First-principles data

According to HSE, a (112̄0)-oriented Al₃CoCu surface (R3m, rhombohedral) (6.8 Å slab) (remark: doubtful) has an electron work function of 4.2 eV.
According to GGA-PBEsol, Ta₄W₅ (I4/mmm, tetragonal) has an atomic volume of 16 Å^3/atom.